PET-OMat-S (machine-learned potential) run on ordered Sn0.5SiGe1.5C (space group Pmm2) (remark: doubtful: the cell and its end members may not have kept one structure) finished: ΔE_mix vs. Pmm2 SnSi5C2 and Pmm2 SnGe5C2 = 18.66 meV/atom